* ScAlTa2O8 (space group Imm2): MS2 calculated energy band gap 3.08 eV
* MgCu₂SbS₄ (space group I4̄2m): r²SCAN+SOC (remark: doubtful: it includes the strain energy of another functional's geometry) heat of formation -0.57 eV per atom
* MgYPdAg (space group F4̄3m): SevenNet-l3i5 (machine-learned potential) lowest ω_opt(Γ) (< 0 if imaginary) 59.96 1/cm
* Y2SeS2 (space group C2/c): r²SCAN+SOC atomic volume 27.2 Å^3/atom